Computed values

r²SCAN gives orthorhombic hafnium tungsten nitride (HfW₂N) in Cmmm a density of 15.94 g/cm³, a mean distance to the nearest neighbour of 2.150 Å, a lattice constant a of 4.600 Å, a lattice constant b of 8.209 Å, a lattice constant c of 3.092 Å and a mean distance from the W site to its 2 nearest neighbours of 2.099 Å.
r²SCAN gives WNbGe2 in P-6m2 a density of 10.65 g/cm³, a mean distance to the nearest neighbour of 2.611 Å, a lattice constant a of 3.166 Å, a lattice constant c of 7.584 Å and a mean distance from the Nb site to its 12 nearest neighbours of 2.922 Å.
r²SCAN gives β-calcium metal a density of 1.532 g/cm³, a mean distance to the nearest neighbour of 3.836 Å, a lattice constant a of 4.430 Å and a shortest distance from Ca to another atom of 3.836 Å. Experimentally, it has a density of 1.52 g/cm³ (bcc, 753 K) and a = 4.48 Å (γ, bcc).
r²SCAN predicts that cubic intermetallic CuAl₃ in Pm-3m has a density of 4.086 g/cm³, a mean distance to the nearest neighbour of 2.748 Å, a lattice constant a of 3.887 Å and a mean distance from the Cu site to its 12 nearest neighbours of 2.748 Å.